amorphous InGaZnO4 cooled from the melt at 270 K/ps, O atom (bonded to 2 In and 1 Zn at 1.94 to 2.06 Å), defect-free, quenched sample 2 / LAK on r2SCAN geometries (remark: such values missed their lab check; a learned potential made the glass) / ¹⁷O QCC (C_Q) 4.94 MHz
In-Zn-O in the amorphous phase (In:Zn at. ratio 2:1), O atom (bonded to 4 In; 3.07 Å from the defect) at an O vacancy holding two H (charge 0; as two H on metals; the missing O was bonded to 4 In; nearest metals In at 2.1 Å, In at 2.2 Å, In at 2.7 Å, In at 3.0 Å and In at 3.5 Å) / LAK on r2SCAN geometries (remark: such values missed their lab check; a learned potential made the glass; the structure isn't a minimum in HSE06) / ¹⁷O QCC (C_Q) -2.20 MHz
In-Zn-O in the amorphous phase (In:Zn at. ratio 1:1), O atom (bonded to 3 In; to 3 In and 1 Zn without the defect; 2.12 Å from the defect) at an O vacancy (charge +2; the missing O was bonded to 4 In; nearest metals In at 1.8 Å, In at 2.3 Å, In at 2.7 Å, In at 2.7 Å and In at 3.4 Å) / DFT (r2SCAN) (remark: such values missed their lab check; a learned potential made the glass; the structure isn't a minimum in HSE06; includes a lasting rearrangement of the glass) / ¹⁷O QCC (C_Q) -1.88 MHz / η (EFG) 0.84
In-Zn-O in the amorphous phase (In:Zn at. ratio 5:1), O atom (bonded to 3 In and 1 Zn at 2.10 to 2.46 Å), defect-free, quenched sample 2 / DFT (r2SCAN) (remark: such values missed their lab check; a learned potential made the glass) / ¹⁷O QCC (C_Q) 2.42 MHz / η (EFG) 0.36
a-In–Ga–Zn–O with cation ratio In:Ga:Zn = 2:1:1, O atom (bonded to 2 In and 2 Zn at 1.90 to 2.21 Å), defect-free, quenched sample 5 / r2SCAN with semicore states (remark: such values missed their lab check; a learned potential made the glass) / ¹⁷O QCC (C_Q) -1.01 MHz
a-In–Ga–Zn–O with cation ratio In:Ga:Zn = 1:1:4, O atom (bonded to 2 Ga and 1 Zn at 1.84 to 2.02 Å), defect-free, quenched sample 4 / HSE06 on r2SCAN geometries (remark: such values missed their lab check; a learned potential made the glass) / ¹⁷O QCC (C_Q) 3.88 MHz
a-In–Ga–Zn–O with cation ratio In:Ga:Zn = 4:2:3, O atom (bonded to 2 In, 1 Ga and 1 Zn; 3.45 Å from the defect) at interstitial H (charge +1; as a hydroxyl; nearest metals Zn at 2.5 Å, Zn at 2.5 Å, In at 2.5 Å, Ga at 2.8 Å and Ga at 2.8 Å) / HSE06 on r2SCAN geometries (remark: such values missed their lab check; a learned potential made the glass; the sign means little, as η is near 1) / ¹⁷O QCC (C_Q) -2.38 MHz
In-Zn-O in the amorphous phase (In:Zn at. ratio 1:2), O atom (bonded to 1 In and 2 Zn at 1.91 to 2.07 Å), defect-free, quenched sample 1 / HSE06 on r2SCAN geometries (remark: such values missed their lab check; a learned potential made the glass) / ¹⁷O QCC (C_Q) 3.90 MHz
a-In–Ga–Zn–O with cation ratio In:Ga:Zn = 1:2:1, O atom (bonded to 1 In and 2 Ga; 2.62 Å from the defect) at an O vacancy holding one H (charge +1; as H on metal; the missing O was bonded to 1 In, 2 Ga and 1 Zn; nearest metals Ga at 1.8 Å, In at 2.0 Å, Ga at 2.5 Å, Zn at 2.6 Å and Ga at 3.7 Å) / HSE06 on r2SCAN geometries (remark: such values missed their lab check; a learned potential made the glass) / ¹⁷O QCC (C_Q) 6.02 MHz
a-In–Ga–Zn–O with cation ratio In:Ga:Zn = 5:1:6, O atom (bonded to 2 In and 2 Zn; 3.90 Å from the defect) at interstitial H (charge -1; as a hydroxyl; nearest metals In at 2.6 Å, Zn at 2.6 Å, In at 2.7 Å, Zn at 2.7 Å and In at 2.8 Å) / DFT (r2SCAN) (remark: such values missed their lab check; a learned potential made the glass; the structure isn't a minimum in HSE06; it may ionize in a larger cell; metals trap two of the electrons, and in HSE06 such forms are almost never as stable as charge +1) / ¹⁷O QCC (C_Q) -2.53 MHz / η (EFG) 0.67
In-Ga-O in the amorphous phase (In:Ga at. ratio 3:1), O atom (bonded to 3 In; 3.10 Å from the defect) at an O vacancy holding two H (charge +2; as one H on metal and a hydroxyl; the missing O was bonded to 2 In and 2 Ga; nearest metals Ga at 2.0 Å, In at 2.2 Å, Ga at 2.2 Å, In at 2.7 Å and Ga at 3.4 Å) / LAK on r2SCAN geometries (remark: such values missed their lab check; a learned potential made the glass) / ¹⁷O QCC (C_Q) -3.11 MHz
Ga-Zn-O in the amorphous phase (Ga:Zn at. ratio 1:2), O atom (bonded to 4 Zn; 2.98 Å from the defect) at an O vacancy (charge 0; the missing O was bonded to 1 Ga and 3 Zn; nearest metals Zn at 1.5 Å, Ga at 1.7 Å, Zn at 2.0 Å, Zn at 3.1 Å and Zn at 3.2 Å) / DFT (r2SCAN) (remark: such values missed their lab check; a learned potential made the glass) / ¹⁷O QCC (C_Q) 2.59 MHz / η (EFG) 0.39
a-In–Ga–Zn–O with cation ratio In:Ga:Zn = 1:3:6, O atom (bonded to 1 In and 2 Zn; 3.36 Å from the defect) at an O vacancy holding one H (charge -1; as H on metal; the missing O was bonded to 2 In, 1 Ga and 1 Zn; nearest metals In at 2.0 Å, Zn at 2.0 Å, Ga at 2.5 Å, In at 2.6 Å and Zn at 3.1 Å) / DFT (r2SCAN) (remark: such values missed their lab check; a learned potential made the glass; the structure isn't a minimum in HSE06; metals trap two of the electrons, and in HSE06 such forms are almost never as stable as charge +1; includes a lasting rearrangement of the glass) / ¹⁷O QCC (C_Q) 4.79 MHz / η (EFG) 0.76
amorphous In-Ga-Zn oxide (In:Ga:Zn = 3:1:1), O atom (bonded to 3 In and 1 Zn at 1.99 to 2.33 Å), defect-free, quenched sample 3 / HSE06 on r2SCAN geometries (remark: such values missed their lab check; a learned potential made the glass) / ¹⁷O QCC (C_Q) -3.24 MHz
a-In–Ga–Zn–O with cation ratio In:Ga:Zn = 1:4:1, O atom (bonded to 1 In and 2 Ga at 1.82 to 2.06 Å), defect-free, quenched sample 2 / r2SCAN with semicore states (remark: such values missed their lab check; a learned potential made the glass; the sign means little, as η is near 1) / ¹⁷O QCC (C_Q) 4.67 MHz
amorphous In2O3, O atom (bonded to 4 In; 3.08 Å from the defect) at an O vacancy (charge 0; the missing O was bonded to 3 In; nearest metals In at 1.7 Å, In at 2.0 Å, In at 2.6 Å, In at 3.8 Å and In at 3.8 Å) / DFT (r2SCAN) (remark: such values missed their lab check; a learned potential made the glass; it may ionize in a larger cell) / ¹⁷O QCC (C_Q) -1.87 MHz / η (EFG) 0.45